Calculated properties

Task: estimate the r2SCAN+rVV10 result for YSi2(10-10) [P6/mmm] grown on RuP2(101) [Pnnm].
Answer: shortest distance across 2.24 Å and interface dipole -0.26 eV

Task: estimate the r2SCAN+rVV10 result for P-3m1 PtSe2(0001) on R3m MoS2(0001) (remark: this method failed a lab check: work of separation).
Answer: work of separation 0.30 J/m²

Q: What does r2SCAN with HSE06 band edges give for the IrV/a-Al2O3 interface (remark: a learned potential made the glass; doubtful)?
A: The hole barrier is 4.132 eV.

Task: estimate the r2SCAN with HSE06 band edges result for the Ta3Hf/a-SiO2 interface (remark: a learned potential made the glass; doubtful).
Answer: hole barrier 5.379 eV

Task: estimate the r2SCAN with HSE06 band edges result for PtSi on Si(001), with segregated H (remark: this method failed its lab check).
Answer: electron barrier 0.77 eV and hole barrier 0.35 eV

Task: estimate the HSE06 with spin–orbit coupling result for the InP/MgS0.125Se0.875 heterojunction (substrate: InP(110)) (remark: this method failed a lab check: barrier for electrons).
Answer: electron barrier from the first layer into the second 0.745 eV

Q: What does r2SCAN+rVV10 with HSE06 band edges give for the Mo2C(010) [Pbcn]/B6P(10-11) [R-3m] interface (remark: this method failed a lab check: a barrier's change between two metals on one substrate)?
A: The electron barrier is 1.42 eV and the hole barrier is 1.78 eV.

Task: estimate the dielectric-dependent PBE0 result for the InP/a-Dy0.6Al0.4O1.5 interface (remark: a learned potential made the glass; this method failed its lab check; 4f levels left out).
Answer: computed insulator gap 6.259 eV

Task: estimate the r2SCAN+rVV10 with dielectric-dependent hybrid r2SCAN band edges result for F-43m ZnS(110) on F-43m AlP(110) (remark: this method missed its lab check).
Answer: conduction offset (film less substrate) 0.59 eV

Task: estimate the r2SCAN+rVV10 with HSE06 band edges result for the AlGa3N4(010) [Cm] [wurtzite (11-20)]/XeIF7(001) [I4/m] interface.
Answer: valence offset (film less substrate) 3.29 eV and conduction offset (film less substrate) 2.33 eV

Task: estimate the r2SCAN+rVV10 with HSE06 band edges result for the GeSe(100) [Pnma]/BaGeO3(001) [P212121] interface.
Answer: valence offset (film less substrate) 3.28 eV and conduction offset (film less substrate) -0.89 eV

Task: estimate the r2SCAN+rVV10 result for LuPd(100) [Pm-3m] grown on Zn2V2O7(111) [C2/m] (remark: this method failed a lab check: work of separation).
Answer: work of separation 4.63 J/m²

Task: estimate the r2SCAN+rVV10 result for In(101) on ZnF2(100) (rutile structure) (remark: this method failed a lab check: a work of adhesion's change between two substrates).
Answer: work of separation 0.36 J/m², work of adhesion (at most twice the metal's surface energy) 0.36 J/m² and contact angle 108 degrees

Q: What does r2SCAN+rVV10 give for Im-3m Ta(110) on C2/m As2Te3(201) (remark: this method failed a lab check: work of separation)?
A: The work of separation is 2.88 J/m².

Task: estimate the r2SCAN+rVV10 result for a film of Sn(100) on BaO(001) (remark: this method failed a lab check: a work of adhesion's change between two substrates).
Answer: work of separation 0.67 J/m², work of adhesion (at most twice the metal's surface energy) 0.67 J/m² and contact angle 83 degrees

Task: estimate the HSE06 with spin–orbit coupling result for Zn0.8125Mg0.1875S0.1875Te0.8125/ZnTe on ZnTe(110).
Answer: electron barrier from the first layer into the second 0.483 eV, hole barrier from the first layer into the second -0.249 eV, computed first layer's gap 1.755 eV and computed second layer's gap 1.989 eV

Task: estimate the r2SCAN+rVV10 result for I4/mcm V5Si3(110) on R-3m As(0001).
Answer: work of separation 2.60 J/m², shortest distance across 2.39 Å and contact potential -0.27 eV

Task: estimate the r²SCAN result for VSi2 in contact with CdZnTe2(110).
Answer: interface energy 1.57 J/m²

Task: estimate the r2SCAN+rVV10 result for P63mc ZnO(10-10) on 4H SiC(11-20).
Answer: work of separation 2.80 J/m², shortest distance across 1.70 Å and interface dipole -1.38 eV

When Fe on Si is measured, the Schottky barrier for electrons is 0.63 eV (n-type Si).
Task: estimate the r2SCAN+rVV10 with HSE06 band edges result for the Fe(111) [Im-3m]/Si(111) [Fd-3m] interface (remark: this method failed a lab check: a barrier's change between two metals on one substrate).
Answer: electron barrier 0.23 eV and hole barrier 0.89 eV

Task: estimate the r2SCAN with HSE06 band edges result for CaBi2 in contact with diamond(001) (remark: this method failed its lab check).
Answer: electron barrier 4.25 eV and hole barrier 1.05 eV

Q: What does r²SCAN give for Au2Bi on InAlP2(110)?
A: The interface energy is 0.48 J/m².

Task: estimate the r2SCAN+rVV10 with HSE06 band edges result for Immm Rb2PtS2(011) on Fm-3m ZrO2(111).
Answer: valence offset (film less substrate) 3.10 eV and conduction offset (film less substrate) 0.52 eV

Task: estimate the r2SCAN+rVV10 result for a film of Cu3Au(111) on Nb-terminated Nb2AlC(0001).
Answer: work of separation 4.17 J/m², work of adhesion (at most twice the metal's surface energy) 3.26 J/m², contact angle 0 degrees and spacing 2.26 Å

Task: estimate the r2SCAN+rVV10 with HSE06 band edges result for the RbF(100) [Fm-3m]/InN(10-10) [P63mc] interface.
Answer: valence offset (film less substrate) -3.81 eV and conduction offset (film less substrate) 3.25 eV

Task: estimate the r2SCAN+rVV10 with dielectric-dependent hybrid r2SCAN band edges result for F-43m AgI(100) on P-4m2 InGaSb2(001) [zincblende (100)], fit 4 (remark: not checked against measurements).
Answer: valence offset (film less substrate) -1.26 eV and conduction offset (film less substrate) 1.65 eV

Task: estimate the r2SCAN+rVV10 result for Fm-3m Cu(110) on P213 FeSi(110).
Answer: shortest distance across 2.36 Å and interface dipole -0.77 eV

Q: What does r²SCAN give for Nb3Au in contact with β-Ga2O3(001)?
A: The interface energy is -0.86 J/m².

Task: estimate the r2SCAN+rVV10 result for La2O3(0001) [P-3m1] grown on OsAs2(010) [Pnnm].
Answer: work of separation 1.00 J/m², shortest distance across 2.13 Å and interface dipole -1.58 eV

Task: estimate the r2SCAN with HSE06's opening result for a-SiO2/largely crystalline HfO2 with a layer of (Pr,Sr)Ox, Pr:Sr = 75:25 (remark: a learned potential made the glass; 4f levels left out).
Answer: computed slab gap 4.838 eV

Q: What does r2SCAN+rVV10 give for F-43m InAs(100) on P4mm BaTiO3(100)?
A: The work of separation is 0.74 J/m², the shortest distance across is 2.24 Å and the interface dipole is 0.46 eV.

Q: What does HSE give for Si→C substitution at the NiSi(100)/Si(111) junction interface (1.3×10¹⁴ per cm²) (remark: another sort of site lies lower; the contact is strongly strained; an idealized interface; the same calculation in r2SCAN failed its lab check)?
A: The energy relative to the main interface site (in place of Si, in the interior of Si) is 0.29 eV, the energy relative to the main interface site (in place of Si, in the third atomic layer of Si) is 0.14 eV, the energy relative to the main interface site (in place of Si, in the second atomic layer of Si) is 0.00 eV, the energy relative to the main interface site (as an interstitial, in the interface) is -0.36 eV and the energy relative to the main interface site (in place of Si, in the interior of NiSi) is 2.61 eV.